Computed values

Compound	Symmetry	Case	Functional	Density of electronic states g(E) within roughly 0.4 eV on either side of the Fermi level [states/eV per atom]
Sr2MgIr4Ge3	No. 115	neutral C_i defect, cell size N_atoms = 30	DFT-r2SCAN	0.370